Simulation summary

r2SCAN meta-GGA run on Ta2N3 (tantalum nitride) [P-4m2] finished: density = 13.14 g/cm³, energy above competing phases = 43 meV/atom, cohesive energy = 7.30 eV/atom, states at Fermi level = 0.20 per eV per atom
r2SCAN meta-GGA run on Mg2Mo3O8 (magnesium molybdenum oxide) [R3m] finished: density = 5.23 g/cm³, cohesive energy = 5.65 eV/atom
r2SCAN meta-GGA run on YIr3B2 (yttrium iridium boride) [C2/m] finished: density = 13.62 g/cm³, cohesive energy = 6.85 eV/atom, states at Fermi level = 0.411 per eV per atom
r2SCAN meta-GGA run on CaHBr [P4/nmm] finished: density = 3.32 g/cm³, energy above competing phases = -36 meV/atom, cohesive energy = 3.45 eV/atom [measured: density = 3.41 g/cm³ (PbFCl type)]
r2SCAN meta-GGA run on RbPaO3 (rubidium protactinium oxide) [R-3] finished: density = 6.02 g/cm³, energy above competing phases = 84 meV/atom, cohesive energy = 6.37 eV/atom
r2SCAN meta-GGA run on SrTe3O8 [P42/m] finished: density = 6.21 g/cm³, energy above competing phases = -26 meV/atom, cohesive energy = 4.15 eV/atom
r2SCAN+rVV10 run on intermetallic Hf2Bi [I4/mmm] finished: density = 13.90 g/cm³, energy above competing phases = 36 meV/atom, cohesive energy = 5.51 eV/atom, states at Fermi level = 0.70 per eV per atom
r2SCAN meta-GGA run on intermetallic CsLi3Pt6 [P-31m] finished: density = 11.20 g/cm³, energy above competing phases = 4 meV/atom, cohesive energy = 4.48 eV/atom, states at Fermi level = 0.29 per eV per atom
r2SCAN meta-GGA run on TiMoS [P4/nmm] finished: density = 5.91 g/cm³, cohesive energy = 5.42 eV/atom, states at Fermi level = 0.432 per eV per atom
r2SCAN meta-GGA run on Lu5ScGa10O24 (lutetium scandium gallium oxide) [C2] finished: density = 7.36 g/cm³, energy above competing phases = 53 meV/atom, cohesive energy = 5.79 eV/atom
r2SCAN+rVV10 run on Ca2BeF6 (calcium beryllium fluoride) [C2/c] finished: density = 3.28 g/cm³, energy above competing phases = 18 meV/atom, cohesive energy = 5.55 eV/atom
r2SCAN+rVV10 run on CsSnBr3 [P4/mbm] finished: density = 4.29 g/cm³, energy above competing phases = 1 meV/atom, cohesive energy = 3.09 eV/atom